DFT results

SbSe2O6 [R3] was studied in r²SCAN+rVV10, where its interband ε2 at 0.5 eV equals 0.00, its interband ε2 at 0.75 eV equals 0.00, its interband ε2 at 1 eV equals 0.00, its interband ε2 at 1.25 eV equals 0.00, its interband ε2 at 1.5 eV equals 0.00 and its interband ε2 at 2 eV equals 0.01.
TiNi2Ge [Fm-3m] was studied in DFT (r2SCAN), where its interband ε2 at 0.5 eV equals 21, its interband ε2 at 0.75 eV equals 21, its interband ε2 at 1 eV equals 28, its interband ε2 at 1.25 eV equals 19, its interband ε2 at 1.5 eV equals 12 and its interband ε2 at 2 eV equals 17.